When CsAuSb2 (space group C2/m) is calculated with r²SCAN+rVV10, the volume per atom is 37 Å^3/atom.
We ran r²SCAN+rVV10 on ZnMnGa4Se8 (space group C2) and found that its volume per atom is 24 Å^3/atom.